Simulation summary

| Crystal | Symmetry | Case | Method | Distance from the Gd atom to its nearest neighbour, Te (charge 0) [Å] | Displacement of the Gd atom from the lattice site (charge 0) [Å] |
|---|---|---|---|---|---|
| α-As₂Te₃ | C2/m | Gd on the As site, 4i Wyckoff site, 3 Te neighbours, mean distance 2.67 Å | HSE06 | 3.04 | 0.85 |